Calculated properties

With HSE06 hybrid DFT, we obtain for ordered InAs0.8Sb0.2 (R3m) (+1.5% [11-20] uniaxial strain, lateral dimensions fixed) a strain-induced change in total energy of 1.899 meV per atom and a stress along the uniaxial loading direction (positive for tension) of 1.388 GPa.

Calculations on copper aluminum telluride (I-42d) ((001) plane strained biaxially by -0.8%) with r2SCAN meta-GGA yield a strain-induced change in total energy of 0.831 meV per atom and an avg. in-plane stress (+ = tension) of -0.606 GPa.